DFT results

beta-indium monoselenide by r2SCAN+D3(BJ) → hole effective mass mh* harmonically averaged over directions 0.230 mₑ [experiment: InSe (γ, R3m): hole mass 0.17 m_e (along c, photoluminescence)]
Mg2Zn3SSe4 in P1 by GGA-PBEsol → hole effective mass mh* harmonically averaged over directions 0.351 mₑ, G_Hill 22.30 GPa, Young's modulus (Voigt–Reuss–Hill average) 59.50 GPa, largest normal-mode wavenumber at the simulation cell's Brillouin-zone center 331.4 1/cm, mixing enthalpy with respect to I4̄ Zn₅SSe₄ and I4̄ Mg₅SSe₄ 14.08 meV/atom, Poisson's ratio (Voigt–Reuss–Hill average) 0.334
MgGaAlSe₃Te in P1, no. 1 by rev-vdW-DF2 (remark: doubtful) → hole effective mass mh* harmonically averaged over directions 0.422 mₑ
Ge₅C₃ in I4̄2m, no. 121 by GFN1-xTB (tight binding) → hole effective mass mh* harmonically averaged over directions 0.262 mₑ, G_Hill 72.76 GPa, Young's modulus (Voigt–Reuss–Hill average) 182.2 GPa, elastic stiffness constant C11 197.6 GPa, elastic stiffness constant C12 84.37 GPa, elastic stiffness constant C13 85.36 GPa
monoclinic gadolinium niobate by r²SCAN → hole effective mass mh* harmonically averaged over directions 1.664 mₑ, highest spin moment of any atom 6.880 Bohr magnetons
BaMgSe₂O₈ in R3̄, no. 148 by HSE (remark: doubtful) → hole effective mass mh* harmonically averaged over directions 2.711 mₑ
Cs₄RuO₄ in I4/m, no. 87 by GGA-PBEsol (remark: not the ground state; doubtful) → hole effective mass mh* harmonically averaged over directions 2.900 mₑ
Cs₂CaCl₂I₂ in I4/mmm, no. 139 by r²SCAN → hole effective mass mh* harmonically averaged over directions 1.309 mₑ
Zn₂CdHgTeSe₃ in Cm, no. 8 by r²SCAN → hole effective mass mh* harmonically averaged over directions 0.181 mₑ, mixing enthalpy with respect to I4̄2m Zn₂CdHgSe₄ and I4̄2m Zn₂CdHgTe₄ 9.595 meV/atom
sulphur in C2/c, no. 15 by PBEsol+D3(BJ) → hole effective mass mh* harmonically averaged over directions 0.324 mₑ
Te₂As₂S in R3̄m, no. 166 by HSE06+D3 (remark: doubtful) → hole effective mass mh* harmonically averaged over directions 0.300 mₑ
Sc₂AsPO₈ in Amm2, no. 38 by GAM (remark: doubtful) → hole effective mass mh* harmonically averaged over directions 1.911 mₑ
Li₂SrAsH in Cmcm, no. 63 by SG4 → hole effective mass mh* harmonically averaged over directions 0.356 mₑ, G_Hill 30.81 GPa, Young's modulus (Voigt–Reuss–Hill average) 73.37 GPa, Poisson's ratio (Voigt–Reuss–Hill average) 0.191, isotropic aggregate VP 4.785 km s⁻¹
Al₄Ga₂AsP₅ in P1, no. 1 by GGA-PBEsol → hole effective mass mh* harmonically averaged over directions 0.358 mₑ, median energy of optical transitions 4.466 eV, mixing enthalpy with respect to R3 Ga₆AsP₅ and R3 Al₆AsP₅ 3.948 meV/atom
Bi₂OS₂ in C2/m, no. 12, two-dimensional crystal, 1-layer slab by r2SCAN+D3(BJ) (remark: doubtful) → hole effective mass mh* harmonically averaged over directions 1.142 mₑ
Bi₂S₂Se in R3̄m, no. 166 by rVV10 → hole effective mass mh* harmonically averaged over directions 0.387 mₑ, G_Hill 21.75 GPa, Young's modulus (Voigt–Reuss–Hill average) 54.81 GPa, elastic stiffness constant C11 86.30 GPa, elastic stiffness constant C12 27.43 GPa
Al₂Si₂TeSe in P2/m, no. 10 by rev-vdW-DF2 → hole effective mass mh* harmonically averaged over directions 0.328 mₑ, G_Hill 20.16 GPa, Young's modulus (Voigt–Reuss–Hill average) 50.56 GPa, largest normal-mode wavenumber at the simulation cell's Brillouin-zone center 478.8 1/cm, mixing enthalpy with respect to R3̄m AlSiTe and R3̄m AlSiSe 1.699 meV/atom, Poisson's ratio (Voigt–Reuss–Hill average) 0.254
zirconium dioxide in Pbcn, no. 60 by SCAN → hole effective mass mh* harmonically averaged over directions 2.215 mₑ
YClBr₂ in C2/m, no. 12 by HLE17 → hole effective mass mh* harmonically averaged over directions 1.980 mₑ
AlGa₅Te₆ in Cm, no. 8 by r2SCAN+D3(BJ) → hole effective mass mh* harmonically averaged over directions 0.247 mₑ, G_Hill 16.75 GPa, Young's modulus (Voigt–Reuss–Hill average) 41.14 GPa, mixing enthalpy with respect to R3̄m GaTe and R3̄m AlTe -4.644 meV/atom, Poisson's ratio (Voigt–Reuss–Hill average) 0.229
aluminium chloride in R3̄, no. 148, two-dimensional crystal, 1-layer slab by r2SCAN+D3(BJ) (remark: doubtful) → hole effective mass mh* harmonically averaged over directions 1.917 mₑ
SrPbZn2O2S2 in P3m1 by r2SCAN+rVV10 (remark: doubtful) → hole effective mass mh* harmonically averaged over directions 1.423 mₑ
ordered MgS₀.₂Te₀.₈ in Imm2, no. 44 by TASK → hole effective mass mh* harmonically averaged over directions 0.652 mₑ
CdSnHg₂Se₄ in Pmn2₁, no. 31 by N12 (remark: doubtful) → hole effective mass mh* harmonically averaged over directions 0.894 mₑ
gallium(II) sulfide in C2/m, no. 12, two-dimensional crystal, 3 layers thick by r2SCAN+D3(BJ) → hole effective mass mh* harmonically averaged over directions 1.652 mₑ
half-Heusler ZrPdGe by LDA → hole effective mass mh* harmonically averaged over directions 0.520 mₑ
zircon-type scandium vanadate by LDA+U → hole effective mass mh* harmonically averaged over directions 3.586 mₑ
AlZrTaO₆ in P4₂nm, no. 102 by r2SCAN+D3(BJ)-ATM → hole effective mass mh* harmonically averaged over directions 1.946 mₑ
InGa₅Se₅S in Cm, no. 8 by rev-vdW-DF2 → hole effective mass mh* harmonically averaged over directions 0.190 mₑ
Th₂Tl₂Au₂Se₅S in Amm2, no. 38 by r²SCAN → hole effective mass mh* harmonically averaged over directions 0.624 mₑ, median energy of optical transitions 4.495 eV
Cs₃La₃Te₅S in Cm, no. 8 by GGA-PBEsol → hole effective mass mh* harmonically averaged over directions 0.527 mₑ, mixing enthalpy with respect to R3̄m CsLaS₂ and R3̄m CsLaTe₂ 11.04 meV/atom
ordered GaTe₀.₅S₀.₅ in P6₃mc, no. 186 by rVV10 → hole effective mass mh* harmonically averaged over directions 0.371 mₑ, G_Hill 15.34 GPa, Young's modulus (Voigt–Reuss–Hill average) 39.31 GPa, elastic stiffness constant C11 76.26 GPa, elastic stiffness constant C12 21.54 GPa